Simulation summary

Co$_2$NiSi$_6$ in I4/mmm was studied in DFT-PBEsol, where its lattice constant a equals 3.766 Å, its lattice constant c equals 15.98 Å, its density equals 5.058 g/cm³, its mean distance to the nearest neighbour equals 2.293 Å and its shortest distance between two atoms equals 2.281 Å.

Within r²SCAN+rVV10, the FeRu (0 0 1) surface in Fd$\bar{3}$m (3.7 Å thin film) (remark: not the ground state; doubtful: it includes the strain energy of another functional's geometry) is found to have a surface energy of 2.87 J/m2.

the YSc$_5$N$_6$ (1 0 0) surface in C2/m (9.6 Å thin film) was studied in DFT (LDA), where its mean distance to the nearest neighbour equals 2.089 Å, its distance between the film's outermost nuclei equals 8.005 Å and its shortest distance between two atoms equals 1.994 Å.

fluorite-type CoSi2 in Fm-3m was studied in DFT-PBEsol, where its formation energy equals -0.56 eV/atom. In experiments on it, the formation enthalpy is -103 kJ/mol.

The (110) surface of Pb3S2Se in I4/mmm (12.2 Å film) was studied in DFT-PBE, where its mean distance to the nearest neighbour equals 2.819 Å, its distance between the film's outermost nuclei equals 9.310 Å and its shortest distance between two atoms equals 2.757 Å.

A (11$\bar{2}$0) slab of ordered Mg$_{0.5}$Zn$_{0.5}$O (thickness ≈ 8 Å, indexed as {110} in the underlying cubic cell, Hg substituted for the outermost Zn) was studied in DFT-PBEsol, where its theoretical band gap equals 1.70 eV.

the MgZn$_2$O$_3$ (11$\bar{2}$0) surface in P3m1 (4.8 Å thin film) was studied in DFT-PBEsol, where its ionization energy equals 5.70 eV.

Within PET-OMat-S (machine-learned potential), the alpha-aluminium (0 0 1) surface (16.1 Å thin film) is found to have a surface energy of 0.90 J/m2. Measurements on Al (fcc, Fm-3m) find a mean surface energy of 1.1 J/m².

Within PET-MAD-S 1.6 (machine-learned potential), ordered ZnSn$_{0.5}$Si$_{0.5}$N$_2$ in Pc is found to have a bulk modulus of 170 GPa.

Within HSE06@PBE, the alpha-quartz germanium(IV) oxide (0001) surface in P3$_2$21 (5.8 Å thin film) is found to have an ionization energy of 9.55 eV.

Within PBE+D3(BJ), a two-dimensional structure of ZrSeTe in R3m (2-layer) (remark: doubtful) is found to have an electron affinity of 5.21 eV.

Within DFT-PBEsol, the manganese bismuthide (10$\bar{1}$0) surface in P6$_3$/mmc (11.0 Å thin film) is found to have a mean distance to the nearest neighbour of 2.769 Å, a distance between the film's outermost nuclei of 9.719 Å and a shortest distance between two atoms of 2.710 Å.

A sheet of WMoTe4 in Pmmn (2 layers) was studied in GLLB-SC, where its theoretical smallest direct gap equals 1.466 eV.

A substitutional N atom (site 1 of 2) in hexagonal graphite (carbon) (2.08% N doping) was studied in rev-vdW-DF2 (remark: doubtful), where its net spin moment of the cell equals 0.159 μB and its largest spin moment on one atom equals 0.015 μB.

Within DFT-PBEsol, As on the Te site in antifluorite dilithium telluride in Fm$\bar{3}$m (25% As doping) is found to have a lattice constant a of 6.329 Å, a mean distance from the doped site to its 8 nearest neighbours of 2.631 Å and a change in volume per atom of -5.416 %.

O on the N site in Zr$_2$N in P4$_2$/mnm (12.5% O doping) was studied in DFT-PBEsol, where its density of states within about 0.4 eV of the Fermi level equals 0.511 states/eV per atom.